ZrSi₃C₂Ge₂ in R3m, at 10 GPa; PBE; volume: 14.2 Å3/atom
PbSi₉ in I4̄; GFN1-xTB (tight binding); volume: 23.5 Å3/atom